formula & symmetry & case & theory & mean atomic volume [Å3/atom] \\
\hline
In$_7$Te & Fm$\bar{3}$m & - & r2SCAN & 28 \\
CaPd$_4$O$_8$ & R$\bar{3}$m & - & PET-OMat-S (machine-learned potential) & 15 \\
C$_{12}$Cl$_8$N$_4$S$_2$ & C2/m & - & PET-OMAD-S+D3(BJ) (machine-learned potential) & 16 \\
Cu$_4$ZnCdSn$_2$S$_8$ & C2 & -1% (001) biaxial strain & PET-OMat-S (machine-learned potential) & 21 \\
TiTaW$_4$ & F$\bar{4}$3m & - & SOGGA & 17 \\
AuIn$_8$ & I4/mmm & - & r2SCAN & 25 \\
Ca$_2$NiO$_3$F & P4/nmm & - & r2SCAN+rVV10 & 12 \\
In$_2$ZrCl$_6$ & P$\bar{3}$1m & under an applied pressure of 1.5 GPa & rev-vdW-DF2 & 29 \\
Ag$_2$CuIn$_2$ & C2/m & +3% (010) biaxial strain & r2SCAN & 19 \\
CsNaMgPb & Ama2 & -0.75% [001] uniaxial strain & PET-OMat-S (machine-learned potential) & 42 \\
LiMgFeO$_3$ & Imm2 & -1.5% [001] uniaxial strain & rigid-ion Morse (force field) & 9 \\
Ag$_2$MnGeSe$_4$ & I$\bar{4}$2m & - & PET-OMat-S (machine-learned potential) & 26 \\